ScYO₃ [C2/m], (100) facet, 11.6-Å-thick slab by RPBE (remark: doubtful: it includes the strain energy of another functional's geometry) => E_surf 0.7 J/m^2
Ga₃AsSb₂ [P3m1], neutral Ga-on-As antisite (Ga_As), supercell size: 24 atoms, reference: pure elements by DFT-LDA (remark: doubtful: it includes the strain energy of another functional's geometry) => formation enthalpy 1.3 eV
KSn4P3O12 [R3c] by DFT (PBEsol) (remark: doubtful: the result may have an error that comes from the set-up or the analysis) => electron band mass 4.52 m_0
ScCu2GaO4 [P-3m1], Zn substituting for Ga, 1 in 4 by RPBE => net spin magnetization integrated over the cell 0.994 μB, largest local spin magnetic moment μ_spin 0.102 μB